{"compound": "ordered Al0.25Ga0.75P0.75As0.25", "space_group": "Pm", "method": "PET-OMAD-S (machine-learned potential)", "shear modulus (Hill average) [GPa]": 41.22, "Young's modulus (Hill average) [GPa]": 104.7, "Poisson's ratio (Hill average)": 0.269, "Vickers hardness (empirical estimate) [GPa]": 6.224, "longitudinal speed of sound in a polycrystal [km/s]": 5.691, "transverse speed of sound in a polycrystal [km/s]": 3.198}
{"compound": "BaAs2", "space_group": "P2_1/m", "method": "MACE-MPA-0 (machine-learned potential)", "remark": "doubtful: it relaxed to a cell whose proportions differ from the given one's by over 8%", "shear modulus (Hill average) [GPa]": 12.71, "Young's modulus (Hill average) [GPa]": 33.42, "Poisson's ratio (Hill average)": 0.315, "longitudinal speed of sound in a polycrystal [km/s]": 2.981, "transverse speed of sound in a polycrystal [km/s]": 1.550, "elastic Debye temperature [K]": 166.1}
{"compound": "In2GaSb3", "space_group": "Imm2", "method": "PET-OMAD-S (machine-learned potential)", "shear modulus (Hill average) [GPa]": 22.09, "Young's modulus (Hill average) [GPa]": 56.90, "Poisson's ratio (Hill average)": 0.288, "Vickers hardness (empirical estimate) [GPa]": 3.336, "longitudinal speed of sound in a polycrystal [km/s]": 3.619, "transverse speed of sound in a polycrystal [km/s]": 1.974}
{"compound": "Cd2Ag2Ba3As4", "space_group": "P-3m1", "method": "r²SCAN", "shear modulus (Hill average) [GPa]": 31.09, "Young's modulus (Hill average) [GPa]": 77.37, "elastic constant C11 [GPa]": 104.2, "elastic constant C12 [GPa]": 32.94, "elastic constant C13 [GPa]": 26.98, "elastic constant C33 [GPa]": 77.47}
{"compound": "BaSrPb4As4", "space_group": "P2/m", "method": "rVV10", "shear modulus (Hill average) [GPa]": 20.47, "Young's modulus (Hill average) [GPa]": 51.31, "Poisson's ratio (Hill average)": 0.253, "longitudinal speed of sound in a polycrystal [km/s]": 2.984, "transverse speed of sound in a polycrystal [km/s]": 1.715, "elastic Debye temperature [K]": 178.1}
{"compound": "SnCdAg2Te4", "space_group": "I-42m", "method": "PET-OMat-S (machine-learned potential)", "shear modulus (Hill average) [GPa]": 11.88, "Young's modulus (Hill average) [GPa]": 32.11, "elastic constant C11 [GPa]": 44.90, "elastic constant C12 [GPa]": 32.01, "elastic constant C13 [GPa]": 31.32, "elastic constant C33 [GPa]": 44.91}
{"compound": "SnK2TeO6", "space_group": "R3", "method": "SevenNet-l3i5 (machine-learned potential)", "shear modulus (Hill average) [GPa]": 28.97, "Young's modulus (Hill average) [GPa]": 74.84, "elastic constant C11 [GPa]": 149.9, "elastic constant C12 [GPa]": 72.07, "elastic constant C13 [GPa]": 20.74, "elastic constant C33 [GPa]": 71.38}
{"compound": "Ba2Zn2SiAl", "space_group": "P-6m2", "method": "PET-MAD-S 1.6 (machine-learned potential)", "shear modulus (Hill average) [GPa]": 19.65, "Young's modulus (Hill average) [GPa]": 50.34, "elastic constant C11 [GPa]": 66.24, "elastic constant C12 [GPa]": 29.91, "elastic constant C13 [GPa]": 25.33, "elastic constant C33 [GPa]": 54.24}
{"compound": "ZrHfAg", "space_group": "P4/nmm", "method": "PET-OMAD-S (machine-learned potential)", "shear modulus (Hill average) [GPa]": 25.35, "Young's modulus (Hill average) [GPa]": 69.76, "elastic constant C11 [GPa]": 129.5, "elastic constant C12 [GPa]": 55.41, "elastic constant C13 [GPa]": 94.12, "elastic constant C33 [GPa]": 108.6}
{"compound": "CoAg2SiO4", "space_group": "I-42m", "method": "SevenNet-0 (machine-learned potential)", "shear modulus (Hill average) [GPa]": 20.20, "Young's modulus (Hill average) [GPa]": 56.97, "elastic constant C11 [GPa]": 117.8, "elastic constant C12 [GPa]": 93.95, "elastic constant C13 [GPa]": 92.35, "elastic constant C33 [GPa]": 169.4}
{"compound": "ordered Mg0.4Hg0.2Zn0.4S", "space_group": "R3m", "method": "PET-OMat-S (machine-learned potential)", "shear modulus (Hill average) [GPa]": 21.78, "Young's modulus (Hill average) [GPa]": 58.08, "elastic constant C11 [GPa]": 90.97, "elastic constant C12 [GPa]": 40.79, "elastic constant C13 [GPa]": 38.37, "elastic constant C33 [GPa]": 105.9}
{"compound": "KNaS", "space_group": "P63/mmc", "method": "MACE-MPA-0 (machine-learned potential)", "shear modulus (Hill average) [GPa]": 15.53, "Young's modulus (Hill average) [GPa]": 38.11, "elastic constant C11 [GPa]": 56.46, "elastic constant C12 [GPa]": 21.76, "elastic constant C13 [GPa]": 13.14, "elastic constant C33 [GPa]": 23.74}
{"compound": "PbAgP", "space_group": "R3m", "method": "GGA-PBEsol", "shear modulus (Hill average) [GPa]": 13.15, "Young's modulus (Hill average) [GPa]": 35.61, "elastic constant C11 [GPa]": 54.16, "elastic constant C12 [GPa]": 17.44, "elastic constant C13 [GPa]": 24.53}
{"compound": "Mg3BN3 (magnesium boron nitride)", "space_group": "P4/mmm", "method": "PET-OMat-S (machine-learned potential)", "shear modulus (Hill average) [GPa]": 53.75, "Young's modulus (Hill average) [GPa]": 138.8, "elastic constant C11 [GPa]": 244.8, "elastic constant C12 [GPa]": 27.16, "elastic constant C13 [GPa]": 56.51, "elastic constant C33 [GPa]": 229.3}
{"compound": "ordered CuSn0.5Ge0.5As2", "space_group": "I-4", "method": "SevenNet-0 (machine-learned potential)", "shear modulus (Hill average) [GPa]": 7.34, "Young's modulus (Hill average) [GPa]": 21.17, "highest zone-centre vibration of the computed cell [cm⁻¹]": 217.9, "energy of mixing from CuGeAs2 and CuSnAs2 in the I-42d structure [meV/atom]": 4.909, "Poisson's ratio (Hill average)": 0.443}
{"compound": "AlNi2Hf2Sb", "space_group": "I-42d", "method": "SevenNet-l3i5 (machine-learned potential)", "shear modulus (Hill average) [GPa]": 45.18, "Young's modulus (Hill average) [GPa]": 122.2, "elastic constant C11 [GPa]": 214.3, "elastic constant C12 [GPa]": 96.80, "elastic constant C13 [GPa]": 97.24, "elastic constant C33 [GPa]": 225.8}
{"compound": "TaNb3AsP3", "space_group": "Cm", "method": "PET-OMat-S (machine-learned potential)", "shear modulus (Hill average) [GPa]": 102.0, "Young's modulus (Hill average) [GPa]": 257.9, "highest zone-centre vibration of the computed cell [cm⁻¹]": 387.4, "energy of mixing from Nb4AsP3 and Ta4AsP3 in the Cm structure [meV/atom]": 1.221, "Poisson's ratio (Hill average)": 0.265, "longitudinal speed of sound in a polycrystal [km/s]": 6.358}
{"compound": "CsTaOBr4", "space_group": "C2", "method": "SevenNet-0 (machine-learned potential)", "shear modulus (Hill average) [GPa]": 5.34, "Young's modulus (Hill average) [GPa]": 13.68, "highest zone-centre vibration of the computed cell [cm⁻¹]": 646.1, "Poisson's ratio (Hill average)": 0.281, "longitudinal speed of sound in a polycrystal [km/s]": 1.938, "transverse speed of sound in a polycrystal [km/s]": 1.070}
{"compound": "BeLiSb", "space_group": "P4/nmm", "method": "PET-MAD-S 1.6 (machine-learned potential)", "shear modulus (Hill average) [GPa]": 34.03, "Young's modulus (Hill average) [GPa]": 83.68, "elastic constant C11 [GPa]": 101.5, "elastic constant C12 [GPa]": 27.65, "elastic constant C13 [GPa]": 27.07, "elastic constant C33 [GPa]": 97.88}
{"compound": "Zr5Ta", "space_group": "P-62m", "method": "EAM (force field)", "remark": "doubtful: the cell is unstable against strain in DFT", "shear modulus (Hill average) [GPa]": 30.34, "Young's modulus (Hill average) [GPa]": 82.90, "elastic constant C11 [GPa]": 139.7, "elastic constant C12 [GPa]": 91.93, "elastic constant C13 [GPa]": 71.15, "elastic constant C33 [GPa]": 184.2}
{"compound": "Ba3SiSe3SO", "space_group": "Cm", "method": "GGA-PBEsol", "shear modulus (Hill average) [GPa]": 15.14, "Young's modulus (Hill average) [GPa]": 39.88, "highest zone-centre vibration of the computed cell [cm⁻¹]": 849.9, "energy of mixing from Ba3SiS4O and Ba3SiSe4O in the R3m structure [meV/atom]": -2.993, "Poisson's ratio (Hill average)": 0.317, "longitudinal speed of sound in a polycrystal [km/s]": 3.487}
{"compound": "SnAu3", "space_group": "Pmmn", "method": "PET-OMAD-S (machine-learned potential)", "shear modulus (Hill average) [GPa]": 20.27, "Young's modulus (Hill average) [GPa]": 57.50, "Poisson's ratio (Hill average)": 0.418, "longitudinal speed of sound in a polycrystal [km/s]": 3.005, "transverse speed of sound in a polycrystal [km/s]": 1.126, "elastic Debye temperature [K]": 144.0}
{"compound": "Cu4AgLi5", "space_group": "Cmmm", "method": "PET-MAD-S 1.6 (machine-learned potential)", "shear modulus (Hill average) [GPa]": 24.50, "Young's modulus (Hill average) [GPa]": 61.56, "highest zone-centre vibration of the computed cell [cm⁻¹]": 449.5, "Poisson's ratio (Hill average)": 0.256, "longitudinal speed of sound in a polycrystal [km/s]": 3.938, "transverse speed of sound in a polycrystal [km/s]": 2.254}
{"compound": "ordered LiGa0.5Al0.5SeS", "space_group": "C2", "method": "MACE-MPA-0 (machine-learned potential)", "shear modulus (Hill average) [GPa]": 20.30, "Young's modulus (Hill average) [GPa]": 52.36, "Poisson's ratio (Hill average)": 0.290, "longitudinal speed of sound in a polycrystal [km/s]": 4.643, "transverse speed of sound in a polycrystal [km/s]": 2.527, "elastic Debye temperature [K]": 300.8}
{"compound": "Hg3BeSeTe3", "space_group": "Pmm2", "method": "GGA-PBEsol", "shear modulus (Hill average) [GPa]": 17.61, "Young's modulus (Hill average) [GPa]": 47.02, "Poisson's ratio (Hill average)": 0.335, "longitudinal speed of sound in a polycrystal [km/s]": 3.070, "transverse speed of sound in a polycrystal [km/s]": 1.529, "elastic Debye temperature [K]": 165.2}
{"compound": "CoTiS2", "space_group": "P-31m", "method": "PET-OMat-S (machine-learned potential)", "shear modulus (Hill average) [GPa]": 32.15, "Young's modulus (Hill average) [GPa]": 87.32, "highest zone-centre vibration of the computed cell [cm⁻¹]": 367.7, "Poisson's ratio (Hill average)": 0.358, "longitudinal speed of sound in a polycrystal [km/s]": 5.498, "transverse speed of sound in a polycrystal [km/s]": 2.586}
{"compound": "Ag3As11", "space_group": "Cm", "method": "GGA-PBEsol", "shear modulus (Hill average) [GPa]": 21.00, "Young's modulus (Hill average) [GPa]": 54.61, "Poisson's ratio (Hill average)": 0.300, "longitudinal speed of sound in a polycrystal [km/s]": 3.610, "transverse speed of sound in a polycrystal [km/s]": 1.929}
{"compound": "In4PtIrSr2", "space_group": "Amm2", "method": "PET-OMat-S (machine-learned potential)", "shear modulus (Hill average) [GPa]": 22.88, "Young's modulus (Hill average) [GPa]": 59.65, "Poisson's ratio (Hill average)": 0.303, "longitudinal speed of sound in a polycrystal [km/s]": 3.094, "transverse speed of sound in a polycrystal [km/s]": 1.643, "elastic Debye temperature [K]": 186.9}
{"compound": "Zn4MgAg", "space_group": "P-6", "method": "MACE-MPA-0 (machine-learned potential)", "shear modulus (Hill average) [GPa]": 23.02, "Young's modulus (Hill average) [GPa]": 61.05, "highest zone-centre vibration of the computed cell [cm⁻¹]": 210.0, "Poisson's ratio (Hill average)": 0.326, "longitudinal speed of sound in a polycrystal [km/s]": 3.634, "transverse speed of sound in a polycrystal [km/s]": 1.846}
{"compound": "Sn2PtBa", "space_group": "R-3m", "method": "MACE-MPA-0 (machine-learned potential)", "shear modulus (Hill average) [GPa]": 21.08, "Young's modulus (Hill average) [GPa]": 55.45, "elastic constant C11 [GPa]": 108.7, "elastic constant C12 [GPa]": 43.26, "elastic constant C13 [GPa]": 31.43, "elastic constant C33 [GPa]": 53.82}
{"compound": "ordered Zr0.75Hf0.25Si", "space_group": "Pm", "method": "MACE-MPA-0 (machine-learned potential)", "shear modulus (Hill average) [GPa]": 103.1, "Young's modulus (Hill average) [GPa]": 251.3, "Poisson's ratio (Hill average)": 0.219, "longitudinal speed of sound in a polycrystal [km/s]": 6.534, "transverse speed of sound in a polycrystal [km/s]": 3.918, "elastic Debye temperature [K]": 497.5}
{"compound": "Hg3CdBeS5", "space_group": "R3m", "method": "SevenNet-l3i5+D3(BJ) (machine-learned potential)", "shear modulus (Hill average) [GPa]": 9.53, "Young's modulus (Hill average) [GPa]": 27.17, "elastic constant C11 [GPa]": 67.68, "elastic constant C12 [GPa]": 56.13, "elastic constant C13 [GPa]": 48.43, "elastic constant C33 [GPa]": 121.7}